Pt2 Y1 Zn4 (I4/mmm) by DFT-r2SCAN => shear modulus G 38 GPa, E-modulus 105 GPa
Al3 Co1 O6 (R3) by r²SCAN+U+rVV10 => shear modulus G 166 GPa, E-modulus 412 GPa
α-CrPO4 by r²SCAN+U => shear modulus G 78 GPa, E-modulus 192 GPa
Sb3 Te6 Y1 (P21/m) by r²SCAN+D4 => shear modulus G 11 GPa, E-modulus 30 GPa
C1 Ga2 Mn6 (Fm-3m) by DFT-r2SCAN => shear modulus G 66 GPa, E-modulus 164 GPa
Hf1 S5 Y2 (Pnma) by r²SCAN+rVV10 => shear modulus G 52 GPa, E-modulus 131 GPa
Mn3 Ni12 Ta1 (Im-3m) by DFT-r2SCAN => shear modulus G 100 GPa, E-modulus 257 GPa
Hg1 Se4 Sn1 Tl2 (I-42m) by r²SCAN+rVV10 => shear modulus G 15 GPa, E-modulus 38 GPa
Ag2 Hg1 Sn1 Te4 (I-4) by r²SCAN+rVV10 => shear modulus G 13 GPa, E-modulus 35 GPa
Cd5 Hg1 O6 (C2/m) by DFT-r2SCAN => shear modulus G 38 GPa, E-modulus 104 GPa
KMgBi (P4/nmm) by r²SCAN+rVV10 => shear modulus G 15 GPa, E-modulus 37 GPa
KSrNb2O6 (P4/mmm) by DFT-r2SCAN => shear modulus G 111 GPa, E-modulus 279 GPa
Ca1 S1 Se1 Zn1 (P3m1) by DFT-r2SCAN => shear modulus G 6 GPa, E-modulus 17 GPa
allochalcoselite (PbCu6O2(SeO3)2Cl5) by r²SCAN+U => shear modulus G 11 GPa, E-modulus 30 GPa
Ca1 O6 V2 (C2/m) by r²SCAN+rVV10 => shear modulus G 28 GPa, E-modulus 67 GPa
Pd9Te4 (P21/c) by DFT-r2SCAN => shear modulus G 29 GPa, E-modulus 80 GPa
B1 Se1 Ta1 (P-3m1) by r²SCAN+rVV10 => shear modulus G 42 GPa, E-modulus 106 GPa
TiVGaN (P63mc) by DFT-PBEsol => shear modulus G 124 GPa, E-modulus 303 GPa
Zr3NbC4 (R-3m) by DFT-r2SCAN => shear modulus G 187 GPa, E-modulus 450 GPa
NdBrF2 (R-3m) by r²SCAN+rVV10 => shear modulus G 22 GPa, E-modulus 56 GPa
4H hexagonal perovskite BaRhO3 by DFT-r2SCAN => shear modulus G 54 GPa, E-modulus 140 GPa
Pb5 Se6 (C2/m) by r²SCAN+rVV10 => shear modulus G 16 GPa, E-modulus 42 GPa
Cr1 La3 S7 Zn1 (P63) by DFT-r2SCAN => shear modulus G 30 GPa, E-modulus 77 GPa
Cu1 Ga3 Hf2 (Cm) by DFT-r2SCAN => shear modulus G 72 GPa, E-modulus 184 GPa
As1 Fe1 Ti1 (P-62m) by DFT-r2SCAN => shear modulus G 87 GPa, E-modulus 219 GPa
BaSnS3 (Pnma) by r²SCAN+rVV10 => shear modulus G 30 GPa, E-modulus 76 GPa
Cu2 Er1 Ga2 (P4/nmm) by DFT-r2SCAN => shear modulus G 37 GPa, E-modulus 100 GPa
Sc4MgIn3 (I4/mmm) by DFT-r2SCAN => shear modulus G 36 GPa, E-modulus 92 GPa
Si2 Zr3 (P4/mbm) by DFT-r2SCAN => shear modulus G 94 GPa, E-modulus 231 GPa
Ga1 Mg1 (I41/a) by DFT-r2SCAN => shear modulus G 23 GPa, E-modulus 61 GPa
Cs1 Te5 Tl1 (Cmcm) by r²SCAN+rVV10 => shear modulus G 8 GPa, E-modulus 21 GPa
Sm3WO6(BO3) (P63) by r²SCAN+rVV10 => shear modulus G 65 GPa, E-modulus 169 GPa